r2SCAN+rVV10 gives a shorted capacitor of wurtzite Al0.67Sc0.33N (0001) between Nb-ended NbN(111) electrodes (8 cation planes thick, ordered alloy with zigzag chains of the rarer cation, rock-salt NbN strained to fit the film, abrupt single-domain model) (remark: not checked against measurements) an average out-of-plane polar displacement of cations relative to anions in the bulk of 0.50 Å. ωB97M-V//ωB97X-D3(BJ) gives the gas-phase protolysis Pt(MeCp)(CH3)3 + N2H4 → Pt(NH2NH)(CH3)3 + MeCpH (MeCpH: 1-methylcyclopentadiene) (remark: this method missed its lab check on activation energies; the saddle lies below the separated products) an activation enthalpy at 298 K relative to the separated reactants on the singlet surface of 109.5 kJ/mol.